{"compound": "MgNi4P2", "space_group": "P42/mnm", "system": "neutral Ni-on-Mg antisite, 28-atom cell", "method": "HSE06 hybrid DFT", "density of states within about 0.4 eV of the Fermi level [states/eV per atom]": 0.379}
{"compound": "AlTaY", "space_group": "P4/nmm", "system": "Ta_Al⁰ center, 24-atom supercell", "method": "OFR2", "density of states within about 0.4 eV of the Fermi level [states/eV per atom]": 0.925}
{"compound": "V₃TiC₂P₂", "space_group": "P3m1", "system": "Va_P⁰ center (next to 3 Ti and 3 V), 32-atom supercell", "method": "TASK", "density of states within about 0.4 eV of the Fermi level [states/eV per atom]": 0.451}
{"compound": "Co₁₂Mo₂TaTi", "space_group": "P-6m2", "system": "Ti_Mo⁰ center, 48-atom supercell", "method": "HSE06 hybrid DFT", "density of states within about 0.4 eV of the Fermi level [states/eV per atom]": 0.443}
{"compound": "MnFe5CoNi", "space_group": "Immm", "system": "neutral Ni-on-Co antisite, 32-atom cell", "method": "optPBE-vdW", "density of states within about 0.4 eV of the Fermi level [states/eV per atom]": 1.191, "spin polarisation near the Fermi level [%]": -14.32, "net spin moment of the cell [μB]": 67.35, "largest spin moment on one atom [μB]": 2.526}
{"compound": "Sn₃Ge₄Si₅", "space_group": "P1", "system": "Va_Si⁰ center (next to 2 Ge, 1 Si and 1 Sn), 24-atom supercell", "method": "HSEsol", "density of states within about 0.4 eV of the Fermi level [states/eV per atom]": 0.157}
{"compound": "CoNiGe4", "space_group": "Fmmm", "system": "Sn substituting for Ge, 1 in 16", "method": "optB88-vdW", "density of states within about 0.4 eV of the Fermi level [states/eV per atom]": 0.408}
{"compound": "Ir₅Cr₄V", "space_group": "P4/mmm", "system": "Co_Ir center (site 3 of 3), x_Co = 10%", "method": "DFT-LDA", "density of states within about 0.4 eV of the Fermi level [states/eV per atom]": 1.064}
{"compound": "TiTa₂Sr₃O₉", "space_group": "P-3m1", "method": "DFT (PBEsol)", "density of states within about 0.4 eV of the Fermi level [states/eV per atom]": 0.215, "shear modulus (Hill average) [GPa]": 97.83, "Young's modulus (Hill average) [GPa]": 250.0, "elastic constant C11 [GPa]": 310.6, "elastic constant C12 [GPa]": 114.7, "elastic constant C13 [GPa]": 137.2}
{"compound": "YMnCo4", "space_group": "F-43m", "system": "Cd substituting for Mn, 1 in 4", "method": "r2SCAN meta-GGA", "density of states within about 0.4 eV of the Fermi level [states/eV per atom]": 0.844, "spin polarisation near the Fermi level [%]": -58.91, "net spin moment of the cell [μB]": 36.27, "largest spin moment on one atom [μB]": 3.986}
{"compound": "VNb₃Te₈", "system": "Sb_Te center (next to 2 Nb and 1 V) in a sheet, x_Sb = 12.5%", "method": "DFT (PBEsol)", "remark": "not the ground state", "density of states within about 0.4 eV of the Fermi level [states/eV per atom]": 0.719, "spin polarisation near the Fermi level [%]": 4.14, "net spin moment of the cell [μB]": 1.01, "largest spin moment on one atom [μB]": 0.807}
{"compound": "MgCo2P2", "space_group": "I4/mmm", "system": "Pd substituting for Co, 1 in 10", "method": "HSE06 hybrid DFT", "density of states within about 0.4 eV of the Fermi level [states/eV per atom]": 0.368}
{"compound": "MnTaTe₂", "system": "freestanding sheet", "method": "HSE06 hybrid DFT", "density of states within about 0.4 eV of the Fermi level [states/eV per atom]": 0.261, "spin polarisation near the Fermi level [%]": -14.20, "largest spin moment on one atom [μB]": 3.148}
{"compound": "AlPt₂MgBa", "space_group": "I-4m2", "method": "mBEEF", "density of states within about 0.4 eV of the Fermi level [states/eV per atom]": 0.435}
{"compound": "CuAgNi₆", "space_group": "P-1", "method": "r2SCAN+rVV10", "density of states within about 0.4 eV of the Fermi level [states/eV per atom]": 0.999, "spin polarisation near the Fermi level [%]": -68.50, "largest spin moment on one atom [μB]": 0.746}
{"compound": "Pd₂Sc₂Ge₃", "space_group": "Cmcm", "method": "DFT (PBEsol)", "density of states within about 0.4 eV of the Fermi level [states/eV per atom]": 0.451, "shear modulus (Hill average) [GPa]": 56.39, "Young's modulus (Hill average) [GPa]": 146.9, "Poisson's ratio (Hill average)": 0.302, "longitudinal speed of sound in a polycrystal [km/s]": 5.267, "transverse speed of sound in a polycrystal [km/s]": 2.803}
{"compound": "NpSb₂", "space_group": "Cmce", "system": "(110) face, 4.3 Å slab", "method": "PBEsol+SOC", "density of states within about 0.4 eV of the Fermi level [states/eV per atom]": 1.916, "largest spin moment on one atom [μB]": 3.474, "largest orbital moment on one atom, in size [μB]": 3.818}
{"compound": "Al₄ZnNi₂Hf", "space_group": "I4/mmm", "system": "Hf_Zn⁰ center, 32-atom supercell", "method": "DFT (PBEsol)", "density of states within about 0.4 eV of the Fermi level [states/eV per atom]": 0.418}
{"compound": "Cu₁₁CaSi", "space_group": "P-1", "method": "r2SCAN meta-GGA", "density of states within about 0.4 eV of the Fermi level [states/eV per atom]": 0.305}
{"compound": "Sc3SiC", "space_group": "Pm-3m", "system": "In substituting for Si, 1 in 7", "method": "DFT (PBEsol)", "density of states within about 0.4 eV of the Fermi level [states/eV per atom]": 0.408}
{"compound": "AlCu₂Ni", "space_group": "I-4m2", "method": "rVV10", "density of states within about 0.4 eV of the Fermi level [states/eV per atom]": 0.403}
{"compound": "AlAg₇", "space_group": "Fm-3m", "system": "Tl_Al center, 1 in every 4 substituted", "method": "r2SCAN+SOC", "remark": "doubtful", "density of states within about 0.4 eV of the Fermi level [states/eV per atom]": 0.235}
{"compound": "Hf4C3S", "space_group": "R-3m", "method": "r2SCAN+D3(BJ)", "density of states within about 0.4 eV of the Fermi level [states/eV per atom]": 0.302}
{"compound": "Sn₂Zr₃HfN₂", "space_group": "P3m1", "system": "Va_N⁰ center (next to 3 Hf and 3 Zr), 32-atom supercell", "method": "r2SCAN meta-GGA", "density of states within about 0.4 eV of the Fermi level [states/eV per atom]": 0.469}